According to B2GP-PLYP-D3(BJ)//ωB97X-D3(BJ), gaseous RuCl2(NH2)⁻ (triplet, anion of: amidodichlororuthenium) (remark: the singlet is spin-contaminated, so the true gap is probably about twice this) has a S–T gap E<sub>singlet</sub> − E<sub>triplet</sub> (without ZPVE) of 0.40 eV.
At the ωB97M-V//ωB97X-D3(BJ) level, gaseous IrFCl3⁻ (triplet, anion of: trichlorofluoroiridium) (remark: the singlet is spin-contaminated, so the true gap is probably about twice this) shows a S–T gap E<sub>singlet</sub> − E<sub>triplet</sub> (without ZPVE) of 0.31 eV.
At the B2GP-PLYP-D3(BJ)//ωB97X-D3(BJ) level, gaseous IrF2(OH) (name: difluoro(hydroxo)iridium) shows a S–T gap E<sub>singlet</sub> − E<sub>triplet</sub> (without ZPVE) of 0.09 eV.
At the r2SCAN-D4//ωB97X-D3(BJ) level, gaseous ZrCl⁻ (triplet, anion of: zirconium monochloride) (remark: the singlet is spin-contaminated, so the true gap is probably about twice this) shows a S–T gap E<sub>singlet</sub> − E<sub>triplet</sub> (without ZPVE) of 0.22 eV.
At the B2GP-PLYP-D3(BJ)//ωB97X-D3(BJ) level, gaseous Ru(acac)⁺ (triplet, cation of: (acetylacetonato)ruthenium) (remark: the singlet is spin-contaminated, so the true gap is probably about twice this) shows a S–T gap E<sub>singlet</sub> − E<sub>triplet</sub> (without ZPVE) of 0.42 eV.
According to r2SCAN-D4//ωB97X-D3(BJ), gaseous TiH3⁺ (triplet, rearranged, cation of: titanium trihydride) (remark: the singlet is spin-contaminated, so the true gap is probably about twice this) has a S–T gap E<sub>singlet</sub> − E<sub>triplet</sub> (without ZPVE) of 0.59 eV.
At the B2GP-PLYP-D3(BJ)//ωB97X-D3(BJ) level, gaseous MoCp(CO)⁺ (triplet, cation of: carbonyl(cyclopentadienyl)molybdenum) (remark: the singlet is spin-contaminated, so the true gap is probably about twice this) shows a S–T gap E<sub>singlet</sub> − E<sub>triplet</sub> (without ZPVE) of 0.24 eV.
According to PBE0-D3(BJ)//ωB97X-D3(BJ), gaseous ZrCl2 (name: zirconium dichloride) (remark: the singlet is spin-contaminated, so the true gap is probably about twice this) has a S–T gap E<sub>singlet</sub> − E<sub>triplet</sub> (without ZPVE) of 0.17 eV.
At the r2SCAN-D4//ωB97X-D3(BJ) level, gaseous IrBr3 (name: iridium tribromide) shows a S–T gap E<sub>singlet</sub> − E<sub>triplet</sub> (without ZPVE) of 0.31 eV and a quintet–triplet electronic energy gap (E<sub>Q</sub> − E<sub>T</sub>) of 0.23 eV.
At the B2GP-PLYP-D3(BJ)//ωB97X-D3(BJ) level, gaseous VOF2⁻ (triplet, anion of: difluorooxovanadium) (remark: the singlet is spin-contaminated, so the true gap may differ much) shows a S–T gap E<sub>singlet</sub> − E<sub>triplet</sub> (without ZPVE) of 0.33 eV.
At the ωB97M-V//ωB97X-D3(BJ) level, gaseous RhO⁺ (triplet, cation of: rhodium monoxide) (remark: the singlet is spin-contaminated, so the true gap is probably about twice this) shows a S–T gap E<sub>singlet</sub> − E<sub>triplet</sub> (without ZPVE) of 0.38 eV.
At the B2GP-PLYP-D3(BJ)//ωB97X-D3(BJ) level, gaseous TiFCl2⁻ (triplet, anion of: dichlorofluorotitanium) (remark: the singlet is spin-contaminated, so the true gap may differ much) shows a S–T gap E<sub>singlet</sub> − E<sub>triplet</sub> (without ZPVE) of 0.26 eV.
At the PBE0-D3(BJ)//ωB97X-D3(BJ) level, gaseous CuF2⁺ (triplet, cation of: copper difluoride) (remark: the singlet is spin-contaminated, so the true gap is probably about twice this; a ground state's spin is unsure) shows a S–T gap E<sub>singlet</sub> − E<sub>triplet</sub> (without ZPVE) of 0.30 eV.
At the ωB97M-V//ωB97X-D3(BJ) level, gaseous AuI2⁺ (triplet, cation of: gold diiodide) (remark: the singlet is spin-contaminated, so the true gap is probably about twice this; a ground state's spin is unsure) shows a S–T gap E<sub>singlet</sub> − E<sub>triplet</sub> (without ZPVE) of 0.01 eV.
According to PBE0-D3(BJ)//ωB97X-D3(BJ), gaseous SF⁺ (triplet, cation of: sulfur monofluoride) (remark: the singlet is spin-contaminated, so the true gap is probably about twice this) has a S–T gap E<sub>singlet</sub> − E<sub>triplet</sub> (without ZPVE) of 0.38 eV.
At the PBE0-D3(BJ)//ωB97X-D3(BJ) level, gaseous Si(vinyl)⁻ (triplet, anion of: vinylsilicon) (remark: the singlet is spin-contaminated, so the true gap is probably about twice this) shows a S–T gap E<sub>singlet</sub> − E<sub>triplet</sub> (without ZPVE) of 0.19 eV.
According to ωB97M-V//ωB97X-D3(BJ), gaseous WSCl⁺ (triplet, cation of: chlorosulfidotungsten) (remark: the singlet is spin-contaminated, so the true gap is probably about twice this) has a S–T gap E<sub>singlet</sub> − E<sub>triplet</sub> (without ZPVE) of 0.29 eV.
According to B2GP-PLYP-D3(BJ)//ωB97X-D3(BJ), gaseous IrCl(NH2)⁺ (triplet, cation of: amidochloroiridium) (remark: the singlet is spin-contaminated, so the true gap is probably about twice this) has a S–T gap E<sub>singlet</sub> − E<sub>triplet</sub> (without ZPVE) of 0.28 eV.
According to B2GP-PLYP-D3(BJ)//ωB97X-D3(BJ), gaseous NbCl2⁺ (triplet, cation of: niobium dichloride) (remark: the singlet is spin-contaminated, so the true gap is probably about twice this) has a S–T gap E<sub>singlet</sub> − E<sub>triplet</sub> (without ZPVE) of 0.32 eV.
According to r2SCAN-D4//ωB97X-D3(BJ), gaseous NiCl2(NHMe2) (name: dichloro(dimethylamine)nickel) (remark: the singlet is spin-contaminated, so the true gap may differ much) has a S–T gap E<sub>singlet</sub> − E<sub>triplet</sub> (without ZPVE) of 0.40 eV.
According to r2SCAN-D4//ωB97X-D3(BJ), gaseous ZrMe⁺ (triplet, cation of: methylzirconium) (remark: the singlet is spin-contaminated, so the true gap is probably about twice this) has a S–T gap E<sub>singlet</sub> − E<sub>triplet</sub> (without ZPVE) of 0.21 eV.
According to B2GP-PLYP-D3(BJ)//ωB97X-D3(BJ), gaseous AuF2⁺ (triplet, cation of: gold difluoride) (remark: the singlet is spin-contaminated, so the true gap is probably about twice this) has a S–T gap E<sub>singlet</sub> − E<sub>triplet</sub> (without ZPVE) of 0.12 eV.
At the PBE0-D3(BJ)//ωB97X-D3(BJ) level, gaseous HfH⁻ (triplet, anion of: hafnium monohydride) (remark: the singlet is spin-contaminated, so the true gap is probably about twice this) shows a S–T gap E<sub>singlet</sub> − E<sub>triplet</sub> (without ZPVE) of 0.21 eV.
At the r2SCAN-D4//ωB97X-D3(BJ) level, gaseous OsMe3⁺ (triplet, cation of: trimethylosmium) (remark: the singlet is spin-contaminated, so the true gap is probably about twice this) shows a S–T gap E<sub>singlet</sub> − E<sub>triplet</sub> (without ZPVE) of 0.31 eV.
At the ωB97M-V//ωB97X-D3(BJ) level, gaseous SnF⁻ (triplet, anion of: tin monofluoride) (remark: the singlet is spin-contaminated, so the true gap is probably about twice this) shows a S–T gap E<sub>singlet</sub> − E<sub>triplet</sub> (without ZPVE) of 0.18 eV.
At the r2SCAN-D4//ωB97X-D3(BJ) level, gaseous SCl⁺ (triplet, cation of: sulfur monochloride) (remark: the singlet is spin-contaminated, so the true gap is probably about twice this) shows a S–T gap E<sub>singlet</sub> − E<sub>triplet</sub> (without ZPVE) of 0.32 eV.
According to PBE0-D3(BJ)//ωB97X-D3(BJ), gaseous RuBr3⁺ (triplet, cation of: ruthenium tribromide) (remark: the singlet is spin-contaminated, so the true gap is probably about twice this; a ground state's spin is unsure) has a S–T gap E<sub>singlet</sub> − E<sub>triplet</sub> (without ZPVE) of 0.30 eV.
According to PBE0-D3(BJ)//ωB97X-D3(BJ), gaseous TiCp2Cl⁻ (triplet, anion of: chlorobis(cyclopentadienyl)titanium) (remark: the singlet is spin-contaminated, so the true gap may differ much) has a S–T gap E<sub>singlet</sub> − E<sub>triplet</sub> (without ZPVE) of 0.22 eV.
According to B2GP-PLYP-D3(BJ)//ωB97X-D3(BJ), gaseous RuOBr3⁺ (triplet, cation of: tribromooxoruthenium) (remark: the singlet is spin-contaminated, so the true gap is probably about twice this) has a S–T gap E<sub>singlet</sub> − E<sub>triplet</sub> (without ZPVE) of 0.05 eV.
According to B2GP-PLYP-D3(BJ)//ωB97X-D3(BJ), gaseous IrF(NH2)⁻ (triplet, anion of: amidofluoroiridium) (remark: the singlet is spin-contaminated, so the true gap may differ much) has a S–T gap E<sub>singlet</sub> − E<sub>triplet</sub> (without ZPVE) of 0.19 eV.
According to B2GP-PLYP-D3(BJ)//ωB97X-D3(BJ), gaseous OsCp⁻ (triplet, anion of: (cyclopentadienyl)osmium) (remark: the singlet is spin-contaminated, so the true gap is probably about twice this; a ground state's spin is unsure) has a S–T gap E<sub>singlet</sub> − E<sub>triplet</sub> (without ZPVE) of 0.12 eV.
At the r2SCAN-D4//ωB97X-D3(BJ) level, gaseous MoCpBr (name: bromo(cyclopentadienyl)molybdenum) (remark: the singlet is spin-contaminated, so the true gap is probably about twice this) shows a S–T gap E<sub>singlet</sub> − E<sub>triplet</sub> (without ZPVE) of 0.26 eV.